Computed values

At the DFT (PBEsol) level, cubic Ag3Zn (Pm-3m, no. 221) (constrained to the Hg3Zn lattice) (remark: doubtful) shows a mean carrier speed at the Fermi energy of 10.43 10⁵ m/s.
According to DFT (PBE), cubic FeIr3 (Pm-3m, no. 221) (remark: not the ground state; doubtful) has a mean carrier speed at the Fermi energy of 2.987 10⁵ m/s.
At the DFT (PBE) level, hcp Cd (P63/mmc) (remark: doubtful) shows a mean carrier speed at the Fermi energy of 13.41 10⁵ m/s.
At the DFT (PBE) level, tetragonal AgInO (P4/mmm, no. 123) (under 2.5 GPa pressure) shows a mean carrier speed at the Fermi energy of 4.778 10⁵ m/s.
According to DFT-LDA, NbSbCl (R3m) has a mean carrier speed at the Fermi energy of 4.460 10⁵ m/s.
According to SCAN, hcp Ni (P63/mmc) (remark: doubtful) has a mean carrier speed at the Fermi energy of 3.422 10⁵ m/s.
At the DFT (PBE) level, cubic CdSe (Fm-3m, no. 225) shows a mean carrier speed at the Fermi energy of 4.329 10⁵ m/s.
According to DFT (PBE), tetragonal AuBiO2 (P4mm, no. 99) has a mean carrier speed at the Fermi energy of 2.329 10⁵ m/s.
At the PBE+D3(BJ) level, monoclinic SnIn (C2/m, no. 12) (constrained to the AgIn lattice) (remark: doubtful) shows a mean carrier speed at the Fermi energy of 14.55 10⁵ m/s.
At the WC level, α′-Ag3In shows a mean carrier speed at the Fermi energy of 11.75 10⁵ m/s.
According to DFT (PBE), orthorhombic FeCoPdNi (Pmmm, no. 47) (remark: doubtful) has a mean carrier speed at the Fermi energy of 3.717 10⁵ m/s.
At the WC level, trigonal Ag2CuSn (P3m1, no. 156) (under 10 GPa pressure) (remark: doubtful) shows a mean carrier speed at the Fermi energy of 9.947 10⁵ m/s.
According to DFT (PBEsol), PtCoO2 (R-3m) (+3% uniaxial strain along [0001]) has a mean carrier speed at the Fermi energy of 5.502 10⁵ m/s, an elastic strain energy of 14.50 meV/atom and a uniaxial stress σ (positive in tension) of 15.47 GPa.
At the DFT-LDA level, hcp La (P63/mmc) (+2% biaxial strain in the (0001) plane) shows a mean carrier speed at the Fermi energy of 3.728 10⁵ m/s and an avg. in-plane stress (+ = tension) of 0.707 GPa.
At the DFT (PBE) level, AgGaSe2 (P3m1) (remark: doubtful) shows a mean carrier speed at the Fermi energy of 2.189 10⁵ m/s.
According to DFT (PBEsol), Heusler MnFe2Al (uniaxial [110] strain of +1.6%) (remark: not the ground state) has a mean carrier speed at the Fermi energy of 1.199 10⁵ m/s, a largest local magnetic moment (spin contribution) of 2.219 μB, an elastic strain energy of 3.117 meV/atom and a uniaxial stress σ (positive in tension) of 5.684 GPa.